DFT results

HSE06 run on alpha-quartz SiO2 in P3221, No. 154, substitutional Pd impurity at the Si site, total magnetization (μB): 1 for q = +1, 2 for q = 0 (remark: the spin is unsure; a lower state was found; such barriers missed their lab check, and real ones can be far lower) finished: classical capture barrier from the configuration-coordinate curves (hole capture at charge 0) = 0.00 eV, Marcus capture barrier (hole capture at charge 0) = 0.00 eV
r²SCAN run on hydrogen solute at the Σ3[1-10](111) symmetrical tilt grain boundary in body-centered cubic molybdenum, most stable interstitial segregation site, A = 0.69 nm² per solute atom (remark: this method missed its lab check) finished: segregation energy from an interstitial site in bulk Mo (negative if bound) = -0.94 eV
rev-vdW-DF2 run on bare Cu(100) substrate, ordered monolayer of the carboxylic acid C19H38O2 (R-COOH → RCOO* + ½ H2, R = octadecyl), 4.51 molecules per square nanometre, with 2 in the computational cell (remark: this kind of calculation missed its lab check) finished: monolayer thickness (from the uncoated surface's top atom to the molecules', not counting H) = 21.3 Å
ωB97M-V//ωB97X-D3(BJ) run on the gas-phase dissociation V(OMe)2⁺ → V(OMe) + OCH3⁺ (rearranged) (remark: not checked against measurements) finished: dissociation energy at 0 K = 4.81 eV
RPBE//rev-vdW-DF2 run on the reaction NH3* → NH2* + H* on N-terminated ε-TaN(10-11) (remark: not checked against measurements) finished: reaction energy (each species adsorbed separately) = -1.04 eV
rev-vdW-DF2 run on Al3Sc(111) slab with Al/Sc termination and a CH3 adsorbate layer, cell cross-section 1.16 nm^2 (remark: not checked against measurements) finished: mean adsorption energy per adsorbate (negative if bound) (0.9 per nm²) = -2.17 eV, mean adsorption energy per adsorbate (negative if bound) (3.4 per nm²) = -2.19 eV, mean adsorption energy per adsorbate (negative if bound) (5.2 per nm²) = -2.11 eV, mean adsorption energy per adsorbate (negative if bound) (6.9 per nm²) = -2.06 eV, mean adsorption energy per adsorbate (negative if bound) (8.6 per nm²) = -1.95 eV, mean adsorption energy per adsorbate (negative if bound) (10.3 per nm²) = -1.88 eV
r2SCAN + transition-state theory run on interstitial H in amorphous In-Ga-Zn oxide (In:Ga:Zn = 10:1:1), 177-atom sample no. 6 (remark: a learned potential made the glass; not checked against measurements) finished: ratio of the proton's diffusivity to the deuteron's (at 100 °C) = 1.7, ratio of the proton's diffusivity to the deuteron's (at 200 °C) = 1.5, ratio of the proton's diffusivity to the deuteron's (at 300 °C) = 1.4, ratio of the proton's diffusivity to the deuteron's (at 400 °C) = 1.4
LAK on r2SCAN geometries run on low-density a-InGaZnO4 (ρ = 5.24 g/cm³), Zn atom (bonded to 3 O and 1 H; to 3 O without the defect; 1.75 Å from the defect) at interstitial H (charge -1; as H on metal; nearest metals Zn at 1.7 Å, Zn at 1.8 Å, Ga at 3.3 Å, In at 3.5 Å and In at 3.6 Å) (remark: such values missed their lab check; a learned potential made the glass; usually not the lowest form at this charge; includes a lasting rearrangement of the glass) finished: quadrupole coupling C_Q of ⁶⁷Zn = 17.3 MHz